* Si(100)-2×1 with the dangling bond of every dimer atom saturated by one H, etch step (*Si)2(*SiH)Si• + CH3Cl(g) → (*Si)2(*SiH)SiCl + CH3(g) (the dangling bond taking Cl from CH3Cl), cell area 1.18 nm²: r2SCAN+rVV10 (remark: its k-points omit Γ, so the gap may be too wide) lowest unoccupied level of the slab (after the step, with any gaseous product gone, relative to vacuum) -3.78 eV
* Ge(100)-(2×1), with one H on each dimer atom, etch step (*Ge)2(*GeH)Ge(OH) + H2O(g) + H2O(g) → (*Ge)(*GeH)Ge(OH)2 + *GeH + H2O(g) (H2O breaking the Ge-Ge back bond, with a second H2O as the proton's relay), 1.28 nm² cell: HSE06-D3(BJ)//r2SCAN+rVV10 (remark: its k-points omit Γ, so the gap may be too wide) lowest unoccupied level of the slab (after the step, with any gaseous product gone, relative to vacuum) -3.50 eV
* α-cristobalite SiO2(101) with a single-silanol density of 4.9 nm⁻², reaction O-GeCl3* + NH3 → O-GeCl2(NH2)* + HCl (co-reactant's ligand exchange; following O-H* + GeCl4 → O-GeCl3* + HCl; the grafted Ge is bonded to one O of the surface), cell area 1.63 nm²: HSE06-D3(BJ)//r2SCAN+rVV10 lowest unoccupied level of the slab (after the step, with any gaseous product gone, relative to vacuum) -1.90 eV
* α-Al2O3(0001) hydroxylated to 15.3 bridging OH/nm², reaction O-H* + InEt3 → O-InEt2* + C2H6 (first ligand exchange), cell area 1.37 nm²: HSE06-D3(BJ)//r2SCAN+rVV10 lowest unoccupied level of the slab (after the step, with any gaseous product gone, relative to vacuum) -0.97 eV
* 4H-SiC(0001) with a single hydrogen atom chemisorbed on each first-layer Si atom, etch step (*C)3Si• + NF3(g) → (*C)3SiF + NF2(g) (the dangling bond taking F from NF3), cell area 0.98 nm²: HSE06-D3(BJ)//r2SCAN+rVV10 (remark: on the hexagonally stacked one of this polytype's two terraces) lowest unoccupied level of the slab (after the step, with any gaseous product gone, relative to vacuum) -3.29 eV
* otherwise bare GaP(110) surface, reaction H2(g) + CH3* → H* + CH4(g) (exchange with a surface group; the molecule's H atom bonds to the surface group's C atom, and the rest of the molecule stays on the surface) at a surface Ga atom, hydrogen attached to an adjacent phosphorus atom, in-plane cell area 1.25 nm²: r2SCAN+rVV10 (remark: its k-points omit Γ, so the gap may be too wide) lowest unoccupied level of the slab (after the step, with any gaseous product gone, relative to vacuum) -3.81 eV
* hydroxylated monoclinic ZrO2(-111), with 4.5 bridging OH per nm², reaction O-H* + Sn(NMe2)4 → O-Sn(NMe2)3* + HNMe2 (first ligand exchange), 1.33 nm² cell: HSE06-D3(BJ)//r2SCAN+rVV10 lowest unoccupied level of the slab (after the step, with any gaseous product gone, relative to vacuum) -1.46 eV
* (0001)-oriented beta-Si3N4 with surface concentrations of 6.0 NH2/nm2 and 6.0 NH/nm2, reaction N-H* + N-Si(NH2)3* → (N)2Si(NH2)2* + NH3 (condensation; following N-H* + SiCl4 → N-SiCl3* + HCl and then N-SiCl3* + NH3 → N-SiCl2(NH2)* + HCl and then N-SiCl2(NH2)* + NH3 → N-SiCl(NH2)2* + HCl and then N-SiCl(NH2)2* + NH3 → N-Si(NH2)3* + HCl; the grafted Si is bonded to one NH of the surface), cell area 1.50 nm²: HSE06-D3(BJ)//r2SCAN+rVV10 lowest unoccupied level of the slab (after the step, with any gaseous product gone, relative to vacuum) -0.82 eV
* Si0.5Ge0.5(100)-(2×1), with one H on each dimer atom, etch step (*Ge)2(*SiH)Ge• + CHF3(g) → (*Ge)2(*SiH)GeF + CHF2(g) (the dangling bond taking F from CHF3), 1.22 nm² cell: HSE06-D3(BJ)//r2SCAN+rVV10 (remark: its k-points omit Γ, so the gap may be too wide; one random arrangement of the alloy) lowest unoccupied level of the slab (after the step, with any gaseous product gone, relative to vacuum) -3.56 eV